According to OFR2, BiIn₂SbTe₆ (Cm) (remark: doubtful: it includes the strain energy of another functional's geometry) has an E_f of -0.26 eV/atom. According to r²SCAN, LiIrS₂ (R3̄m) has an E_f of -0.84 eV/atom.